| formula | case | functional | remark | ν̃_harm [cm-1] | harmonic vibrational frequency upon H-to-D isotopic substitution [cm-1] |
|---|---|---|---|---|---|
| α-cristobalite SiO2(101) with 4.9 single silanols per nm² | band of the O-H stretch of weakly hydrogen-bonded OH bonded to Si (one mode per cell) at the reacting site before the step O-Ru(C5H5)* + H2O + H2O → O-Ru(OH)* + CpH + H2O (earlier: RuCp2 binds at O-H and loses Cp as CpH), 1.6 nm² cell | r²SCAN+rVV10 | such values missed their lab check in r2SCAN+rVV10 | 3684 | 2683 |